the reaction Ir(cod)(Cp)* → Ir(cod)* + (Cp)* on Ir(211) precovered with 7.7 O per nm², 1.82 nm² cell, cod: 1,5-cyclooctadiene / harmonic transition-state theory on rev-vdW-DF2 (remark: this method missed its lab check on clean surfaces' barriers; any barrier to entering the layer is left out; DFT didn't follow the whole path; may be too fast, as any rise to the separated fragments isn't counted) / log10 of the reaction probability per collision from the gas (300 °C, if the layer doesn't block it) 0.0
baddeleyite-type HfO2, H interstitial neighboring Ta substituting for Hf, net spin 0 μB at charge 0 and 1 μB at charge -1 / DFT (r2SCAN) (remark: the host also self-traps holes; such energies were too low in their lab check) / vertical emission energy if radiative (hole capture at charge -1) 3.44 eV
a-SiO2 (4.1 OH/nm²), C atom (in a molecule with no bond to the surface; bonded to H, 2 C and Ru; one of 4 alike) of intact adsorbed tricarbonyl(1,3-cyclohexadiene)ruthenium, coverage 0.69 per nm² / PBEsol ΔSCF on r²SCAN+rVV10 geometries (remark: not checked against measurements; one small patch, and a learned potential made the glass; the surface is metastable, as it has a lower form) / core-level C 1s binding-energy shift (relative to C bonded to H, 2 C and Ru in gaseous Ru(chd)(CO)3, a mean over 4 such atoms) -0.74 eV
interstitial H near the interface of SiO2 on Ge(001), 1.0 Å into the amorphous SiO2 from interface 2, bonded to 1 O at charge +1, bonded to 1 O at charge -1, Fermi level at the VBM of Ge, against H2 molecules / HISS (remark: one site in one model; the H stays a proton, with its electrons on the stack's own atoms; not checked against measurements) / formation energy (charge 0) 0.65 eV
single indium atom on the (10-10) face of ruthenium / RPBE (remark: the same calculation in r2SCAN+rVV10 missed its lab check on barriers; the slab's magnetism may be an artefact) / hopping diffusion barrier in the easiest direction 0.145 eV / hopping diffusion barrier in the second easiest direction 0.638 eV
otherwise clean Si (001)-2×1 surface with −3.0% in-plane lattice strain, reaction SiH2Cl* → SiH2* + Cl* (decomposition of an adsorbed fragment; the group's Cl moves to a surface Si atom that is three or more bonds from its site, and its Si atom bonds to a surface Si atom that is two bonds from its site) at the two atoms of one dimer (Si-SiH2Cl and Si-Cl), 2.22 nm² cell / transition-state theory on rev-vdW-DF2//r²SCAN+rVV10 (remark: r2SCAN+rVV10 missed its lab check on barriers; a state with two lone dangling bonds may have a lower, spin-polarized form; the reference surface relaxed to a lower form) / log10 of the rate constant of crossing the barrier in s⁻¹ (400 °C) 8.9 / log10 of the rate constant of crossing the barrier in s⁻¹ (600 °C) 9.5
alpha-Al2O3 [R-3c], Ga on Al's site next to Zn on Al's site, charge 0, spin 1/2, about C1 symmetry, nucleus: O with 4 Al at 1.87 to 2.01 Å, 2.52 Å from the atom with the most spin / DD-PBE0 on HSE06 geometries (remark: HSE06, which gave the structure, may spread the hole too far) / isotropic ¹⁷O hyperfine coupling a -16.4 MHz / axial ¹⁷O hyperfine coupling b (A∥ = a + 2b) -17.7 MHz / quadrupole coupling eQVzz/h of ¹⁷O -1.11 MHz / net spin on the atom (in its Voronoi cell) 0.099 electrons
non-crystalline Ga2O3, Ga atom (neighbours O at 1.77, 1.81, 1.86 and 1.90 Å; nearest metal Ga at 2.82 Å; 5.41 Å from the defect) at an O vacancy holding one H (charge 0; as H on metal; the missing O was bonded to 3 Ga; nearest metals Ga at 1.5 Å, Ga at 2.0 Å, Ga at 3.0 Å, Ga at 3.2 Å and Ga at 3.3 Å) / HSE06 on r²SCAN geometries (remark: a learned potential made the glass; this form is never the stable one in HSE06) / net s spin on the atom (in its PAW sphere) 0.003 electrons / net p spin on the atom (in its PAW sphere) 0.002 electrons / net d spin on the atom (in its PAW sphere) 0.000 electrons
monoclinic ZrO2 [P21/c], Os substituting for Zr, charge +2, spin 1, about C1 symmetry, nucleus: O with 1 Os at 2.09 Å, 3 Zr at 2.23 to 2.34 Å and 2 O at 2.38 to 2.39 Å, 2.09 Å from the atom with the most spin / hybrid DFT (HSE06) / isotropic ¹⁷O hyperfine coupling a 1.12 MHz / axial ¹⁷O hyperfine coupling b (A∥ = a + 2b) 3.60 MHz / quadrupole coupling eQVzz/h of ¹⁷O -6.50 MHz / field-gradient asymmetry η 0.12 / net spin on the atom (in its Voronoi cell) 0.002 electrons / net p spin on the atom (in its PAW sphere) -0.011 electrons
gas-phase protonolysis SiCl(CH3)2(N(CH3)2) + HCl → SiCl2(CH3)(N(CH3)2) + CH4 / ωB97X-D3(BJ) / Si-C distance (reacting bond in the first reactant) 1.86 Å / Si-C Mayer bond order (reacting bond in the first reactant) 1.16 / Hirshfeld charge on the Si in the first reactant 0.40 e / H-Cl distance (reacting bond in the second reactant) 1.28 Å / H-Cl Mayer bond order (reacting bond in the second reactant) 0.99
β-Si3N4(0001) terminated with 6.0 NH2 and 6.0 NH groups per nm², reaction Si-N-H* + WF6 → Si-N-WF5* + HF (next cycle's ligand exchange; following N-H* + SiCl4 → N-SiCl3* + HCl and then N-SiCl3* + NH3 → N-SiCl2(NH2)* + HCl and then N-SiCl2(NH2)* + NH3 → N-SiCl(NH2)2* + HCl and then N-SiCl(NH2)2* + NH3 → N-Si(NH2)3* + HCl; the grafted Si is bonded to one NH of the surface), 1.50 nm² cell / transition-state theory on RPBE//r²SCAN+rVV10 (remark: r2SCAN+rVV10 missed its lab check on barriers) / log10 of the rate of crossing the barrier in s⁻¹ (from the gas at 1 Torr, per free site, 100 °C) -17.3 / log10 of the rate of crossing the barrier in s⁻¹ (from the gas at 1 Torr, per free site, 200 °C) -13.8 / log10 of the rate of crossing the barrier in s⁻¹ (from the gas at 1 Torr, per free site, 300 °C) -11.4 / log10 of the rate of crossing the barrier in s⁻¹ (from the gas at 1 Torr, per free site, 400 °C) -9.8
Rh [Fm-3m], in tension along [211], other stresses relaxed / DFT (r2SCAN) (remark: this method missed its lab check; run without spin, though a magnetic state lies lower at the highest stress; in r2SCAN an instability sets in before the peak) / ideal tensile strength (first peak of the true stress) 29.6 GPa / ratio of the ideal strength to the Young's modulus 0.068